Computed values

the InGa<sub>2</sub>N<sub>3</sub> (010) surface (space group #44) (film 20.0 angstroms in thickness) was studied in rev-vdW-DF2, where its electron affinity equals 5.41 eV.